DFT results

## TiNbO4 (No. 44)
LAK results
total magnetic moment per atom: 0.16 μ_B/atom

## B2 CoFe (No. 221)
DFT (LDA) results
total magnetic moment per atom: 2.12 μ_B/atom
experimental value: saturation moment per atom = 2.42 μB (ordered alloy)

## MnGe3S2Se2 (No. 44), biaxially strained by -3% in the (001) plane
DFT-PBE results
total magnetic moment per atom: 0.62 μ_B/atom

## MnBi2P2I2 (No. 166), biaxially strained by -1% in the (0001) plane
rev-vdW-DF2 results
total magnetic moment per atom: 0.70 μ_B/atom

## TiReS4 (No. 187), at the lattice parameters of WReS4
DFT-r2SCAN results
total magnetic moment per atom: 0.15 μ_B/atom

## VSn3S7Se (No. 156)
DFT (LDA) results
total magnetic moment per atom: 0.09 μ_B/atom

## copper(II) orthovanadate (No. 2)
DFT-r2SCAN results
total magnetic moment per atom: 0.00 μ_B/atom

## NbNi4Sn (No. 216)
WC results
remark: doubtful: the smearing may have much effect on the result
total magnetic moment per atom: 0.00 μ_B/atom

## α-quartz-type ferric phosphate (No. 152), biaxially strained by -1.5% in the (11-20) plane
DFT-PBEsol results
remark: not the ground state
total magnetic moment per atom: 0.83 μ_B/atom

## LiScFe2O4 (No. 123), at p = 8 GPa
DFT-PBE results
total magnetic moment per atom: 0.66 μ_B/atom

## CaV2As2O10 (No. 43)
PBE+U results
total magnetic moment per atom: 0.13 μ_B/atom

## CrFeGe (P-62m)
DFT-r2SCAN results
total magnetic moment per atom: 1.59 μ_B/atom